PbZrO₄ in #13 by r2SCANh → V/N 13.0 Å³/atom
HfIrZn in #62 by r2SCAN → V/N 16.8 Å³/atom